Simulation summary

| Compound | Symmetry | System | Method | Remark | Result |
|---|---|---|---|---|---|
| Ni₄ZnO₈ | R3̄m, #166 | neutral interstitial Li, 26-atom cell | PBEsol+DMFT | not the ground state | largest long-lived d-shell local moment in the paramagnetic state 1.803 μB; maximum equal-time d-shell moment 1.862 μB |
| Ga4Al2PBi5 | R3 | - | r²SCAN | - | DOS within ~0.4 eV of EF 0.062 states/eV per atom |
| Y2TaPt4Ge3 | C222 | Fe substituting for Pt (site 3 of 3), 1 in 12 | r²SCAN | - | energy of substitution 1.88 eV |
| ZrMoS₄ | P3̄m1, #164 | - | MS1 | - | DOS within ~0.4 eV of EF 0.223 states/eV per atom |
| HfP₂O₆ClF | P3m1, #156 | - | HSE12s | - | calculated electronic band gap 7.10 eV |
| Ca4PbTe5 | I4/mmm | (100) surface, 4.5 Å film | r²SCAN | - | calculated minimum direct energy gap 2.167 eV |
| CeMnNi₄ | F4̄3m, #216 | substitutional Sm on the Ce site, 1 in 4 | HSEsol | doubtful: the run may have ended in a false, metastable or unconverged electronic or spin state | spin polarization near EF -12.30 %; total magnetic moment per cell 28.15 μB |
| Th2PAsO | P2/m | - | PBEsol | - | compression modulus 94 GPa |
| Sn₂WMoS₈ | P3m1, #156 | neutral missing Sn atom (site 1 of 2), 36-atom cell, from the pure elements | TM | doubtful: it includes the strain energy of another functional's geometry | E_f 3.87 eV |
| La₃BiIn₄O₁₂ | Pm, #6 | - | r²SCAN | - | ρ_calc 7.546 g cm⁻³; average distance from each atom to its closest neighbor 2.204 Å; a 5.701 Å; lattice parameter b 8.241 Å; length of lattice vector c 5.981 Å; lattice angle β of the conventional cell 90.68 deg |
| AgZn₄In | F4̄3m, #216 | neutral antisite In on the Zn sublattice, 24-atom cell | r²SCAN | - | average outward relaxation of the first-neighbor shell around the defect 0.102 Å; largest host-atom relaxation distance 0.142 Å |
| LaIrSn₃ (100) | I4mm, #107 | 11.9 Å film | PBEsol | - | DOS within ~0.2 eV of EF 0.395 states/eV per atom |
| A15 Nb₃Au | - | substitutional Zr on the Au site, 25% Zr | HSE06 | - | DOS within ~0.4 eV of EF 0.821 states/eV per atom |
| ZrNb4TaGe4 | P4/m | - | r²SCAN | - | ρ_calc 9.102 g cm⁻³; average distance from each atom to its closest neighbor 2.630 Å; a 6.930 Å; length of lattice vector c 3.549 Å; average distance from Zr to its 4 nearest neighbors 2.721 Å; average distance from Nb to its 4 nearest neighbors 2.681 Å |
| LaY₃S₆ (010) | P2₁/m, #11 | 7.9 Å film | SG4 | - | calculated electronic band gap 1.97 eV |
| PdCuZnAl (110) | P4mm, #99 | 6.4 Å film | HISS | - | workfunction 4.68 eV |
| SrPtPdO6 | P312 | (11-20) surface, 10.4 Å film | PBEsol | - | E_surf 1.30 J/m2 |
| RbLi₂F₃ | I4/mmm, #139 | neutral missing Li atom, 30-atom cell | WC | - | total magnetic moment per cell 1 μB; maximum local spin moment 0.094 μB |
| InPd₄Sb₃ (100) | Imm2, #44 | 8.1 Å film | HSE06 | - | workfunction 4.66 eV |
| MoNiAu2 | P4mm | (110) surface, 7.8 Å film | HSE06 | - | DOS within ~0.2 eV of EF 0.421 states/eV per atom |
| BaAu₃Si | C2/m, #12 | - | r²SCAN | - | DOS within ~0.4 eV of EF 0.399 states/eV per atom |
| 2H-BaNiO3 | P63/mmc | Ir substituting for Ni, 1 in 6 | PBEsol+SOC | doubtful | total magnetic moment per cell 0.255 μB; maximum local spin moment 0.249 μB; largest single-atom μ_orb (magnitude) 0.168 μB |
| Cd₄ZnSe₂Te₃ (010) | Imm2, #44 | 6.6 Å film | sX-LDA | - | ionization energy 5.83 eV |
| Nb₃VO₈ | C2/m, #12 | - | r²SCAN | - | ρ_calc 4.670 g cm⁻³; average distance from each atom to its closest neighbor 1.874 Å; a 8.903 Å; lattice parameter b 5.932 Å; length of lattice vector c 6.163 Å; lattice angle β of the conventional cell 90.91 deg |
| In₅GaN₆ | P2, #3 | neutral interstitial H, 24-atom cell, from the pure elements | PBEsol | doubtful: it relaxed to a cell whose proportions differ from the given one's by over 8% | E_f 0.80 eV |
| CuFeSb (112̄0) | R3m, #160 | 4.1 Å film | HSE06 | - | calculated electronic band gap 0.00 eV |
| Sc₅Ge₃ | P6₃/mcm, #193 | substitutional Mo on the Sc site (8-fold site), 1 in 20 | WC | doubtful: it includes the strain energy of another functional's geometry | energy of substitution 1.19 eV |
| CdZn₅S₆ | R3, #146 | neutral S interstitial, 24-atom cell, from the pure elements | PBEsol | - | E_f 1.66 eV |
| Hf₃O (112̄0) | P6₃22, #182 | 5.5 Å film | HSE06 | - | calculated electronic band gap 0.00 eV |
| LiCaBi | Pnma | (100) surface, 15.4 Å film | rMS-RPBEl | - | ionization energy 3.25 eV |
| Ru₂PtAl₃ (100) | Cmmm, #65 | 8.4 Å film | r²SCAN | - | DOS within ~0.2 eV of EF 0.514 states/eV per atom |
| Au₃Ag₄ (100) | C2/m, #12 | 12.3 Å film | r²SCAN | - | workfunction 4.78 eV |